Simulation summary

compound, symmetry, case, functional, result, experimental value
HfNb2MoN4, Cm, -1.5% uniaxial strain along [001], GGA-PBE, D(E) averaged from about 0.2 eV below to about 0.2 eV above E_F 0.323 states/eV per atom; E_strained − E_unstrained 3.385 meV atom⁻¹; stress along the uniaxial loading direction (positive for tension) -6.728 GPa, -
1T-WS2, P-3m1, -, rev-vdW-DF2, D(E) averaged from about 0.2 eV below to about 0.2 eV above E_F 0.400 states/eV per atom; mean Fermi velocity ⟨v_F⟩ 4.320 10⁵ m/s; G_H 35.52 GPa; Young's modulus (Voigt–Reuss–Hill average) 86.62 GPa; total energy with respect to the R3m structure 290.6 meV atom⁻¹; Poisson's ratio from the Hill-averaged bulk and shear moduli 0.219, WS2 (P63/mmc): Young's modulus 302.4 GPa (monolayer)